First-principles data

- reaction MoCl* + H* → Mo* + HCl* on Si-terminated hexagonal MoSi2(10-11): harmonic transition-state theory on rev-vdW-DF2 (remark: this method missed its lab check on barriers; the saddle is mainly another motion than the bond's breaking) common logarithm of the rate constant of the forward reaction in s⁻¹ per site, at 200 °C and unit coverages -11.0, common logarithm of the rate constant of the forward reaction in s⁻¹ per site, at 300 °C and unit coverages -6.6, common logarithm of the rate constant of the forward reaction in s⁻¹ per site, at 400 °C and unit coverages -3.4, log10 of the reverse rate coefficient in s⁻¹ per surface site at 300 °C, for unit coverages of the reacting species 11.6
- gaseous Si(vinyl)Cl, name: chloro(vinyl)silicon: ωB97X-D3(BJ) Hirshfeld charge on Si 0.24 e, vinyl ligand charge (Hirshfeld) -0.08 e, Hirshfeld charge on Cl -0.15 e
- (101) surface of α-cristobalite SiO₂ with 4.9 Q³ silanols per nm², reaction O-H* + NbCl5 → O-NbCl4* + HCl (first ligand exchange), 1.63 nm² supercell: HSE06-D3(BJ)//r2SCAN+rVV10 with a ωB97M-V cluster correction (remark: not checked against measurements) E(pre-reaction complex) − E(surface) − E(gas-phase reactant) -1.18 eV, reaction energy with reactants and products at infinite separation -0.76 eV, reaction energy ΔE from non-interacting reactants to adsorbed products, desorption not included -1.10 eV, E_des of the gas-phase product 0.33 eV
- cubic indium arsenide (F4̄3m, No. 216), F_As center, off-centre F configuration, q = +2, n_def = 1 × 10^20 cm^-3, phonon–electron scattering omitted: HSE06 (partly with r2SCAN force constants) + T-matrix and Boltzmann transport (remark: the same calculation in r2SCAN missed its lab check on dopants that give free carriers; the defect's scattering is probably a little low) phonon thermal conductivity at 300 K with defect-induced force-constant changes but no mass difference 9.23 W/(m K)
- low-density amorphous InGaZnO₄ (5.24 g/cm³), O atom (of those within 4 Å) whose 1s level changes most at an O vacancy (charge +2): HSE06 on r2SCAN geometries (remark: such values missed their lab check; a learned potential made the glass; some sites aren't minima in HSE06; most sites include a lasting rearrangement of the glass) ¹⁷O C_Q magnitude (mean of 32 sites) 4.58 MHz, smallest magnitude of C_Q = e²qQ/h for ¹⁷O among 32 sites 1.95 MHz, maximum absolute nuclear quadrupole coupling constant C_Q of oxygen-17 among 32 sites 7.33 MHz, standard deviation (1σ) of the magnitude of the ¹⁷O quadrupolar coupling constant C_Q over 32 sites 1.54 MHz, unsigned ¹⁷O QCC (C_Q), avg. of the 3 O(1 Ga, 2 Zn) sites 5.71 MHz, size of the quadrupole coupling C_Q of ¹⁷O (mean over the 3 sites where it's bonded to 2 In, 1 Ga and 1 Zn) 2.90 MHz
- CH₂NH adsorbate on Mo(110): detailed balance with unit sticking on rev-vdW-DF2 (remark: this method missed its lab check on binding energies) log10(k_d/s⁻¹) for desorption at 200 °C -10.5, log10(k_d/s⁻¹) for desorption at 300 °C -5.6, log10(k_d/s⁻¹) for desorption at 400 °C -2.2
- the gas-phase reaction SnMe3(NHiPr) → SnMe3(NH2) + propene: transition-state theory on CCSD(T)//PBE0-D3(BJ) (remark: not checked against measurements) log10 of the high-pressure-limit unimolecular rate constant k∞ in s⁻¹ at 200 °C -16.5, log10 of the high-pressure-limit unimolecular rate constant k∞ in s⁻¹ at 300 °C -11.3, log10 of the high-pressure-limit unimolecular rate constant k∞ in s⁻¹ at 400 °C -7.6
- hydroxyl-covered monoclinic HfO₂(1̄11) with OH densities of 2.3 nm⁻² (terminal) and 2.3 nm⁻² (bridging), Hf atom (in C2H7HfO3; bonded to 3 O, and to 2 O of the surface) of the adsorbed product of the step O-Hf(OMe)3* + H2O → O-Hf(OH)(OMe)2* + MeOH (earlier: Hf(OMe)4 monomer binds at O-H and loses OMe as MeOH), surface concentration Γ = 0.76 nm⁻²: HSE06 ΔSCF on r2SCAN+rVV10 geometries (remark: not checked against measurements; the product may have lower forms; less sure for a transition metal in a compound) core-level Hf 4f7/2 binding-energy shift (relative to Hf bonded to 4 O in gaseous Hf(OMe)4) -0.08 eV
- gas-phase dissociative electron attachment e⁻ + As(iPr)Cl2 → As(iPr)Cl + Cl⁻: B2GP-PLYP-D3(BJ)//ωB97X-D3(BJ) (remark: not checked against measurements) 0 K thermochemical threshold energy -0.22 eV
- Ru (ruthenium) (P6₃/mmc, No. 194), Cl bound to a monovacancy: PBEsol on rescaled r2SCAN geometries (remark: not checked against measurements; the small cell strains the interstitial, raising its energy) log₁₀ c_v for 50% Cl trapping at 100 °C (c_v in vacancies per host atom) -85.4, log₁₀ c_v for 50% Cl trapping at 400 °C (c_v in vacancies per host atom) -47.8, log₁₀ c_v for 50% Cl trapping at 800 °C (c_v in vacancies per host atom) -30.3
- SiHCl₂/CoSi(100) with mixed Co/Si termination: rev-vdW-DF2 net atoms-in-molecules (AIM) charge of the adsorbate -0.15 e, Δφ on adsorption at 1.17 nm² per adsorbate 0.18 eV, top harmonic vibrational frequency of the adsorbed species 1649 cm^-1
- WF₆/hexagonal La₂O₃(0001) (clean), molecular adsorption, coverage 0.83 nm⁻²: rev-vdW-DF2//r2SCAN+rVV10 (remark: not checked against measurements; a bond of the surface opens) adsorption energy (negative if bound) -2.25 eV
- wurtzite ZnO doped with 16.7% Be on the cation sites, stress-free, single Zn₄₀Be₈O₄₈ special quasirandom structure, collective polarization reversal through the hexagonal-BN-like intermediate: HSE06 on r2SCAN+rVV10 geometries (remark: not checked against measurements) polarisation switching barrier 177.0 meV per formula unit
- amorphous Si₃N₄ surface with 4.3 NH₂ nm⁻² and 4.3 NH nm⁻², tricarbonyl(trimethylenemethane)ruthenium adsorbed on a full inhibitor layer of methanesulfonic acid (bound by MeSO3H + NH2* → CH3SO3* + NH3; 3.4 per nm²), 1.16 nm² supercell, gas pressure 10 Pa: transition-state theory on HSE06-D3(BJ)//r2SCAN+rVV10 (remark: not checked against measurements; one patch of a glass that a learned potential made; the slab has a lower form; with estimated vibrations) log10 of the equilibrium site occupancy (fraction of sites) by the intact molecule at 250 °C, neglecting reactions -7.9
- reactant complex of the gas-phase reaction Al(CH3)3 + cyclo[NHSiH2NHSiH2] → Al(cyclo[NSiH2NHSiH2])(CH3)2 + CH4, singlet; second reactant: a molecular model of a silazane ring of two Si; surface modeled: silicon nitride: ωB97M-V//ωB97X-D3(BJ) (remark: not checked against measurements; a structure keeps a stray imaginary mode) enthalpy relative to the separated reactants at 298 K -86.1 kJ mol⁻¹
- Zr(NMe2)4 adsorbed on bare Ta(110), coverage 0.81 per nm², intact: vdW-DF2 shortest interfacial N-Ta bond, adsorbate N to substrate Ta 2.33 Å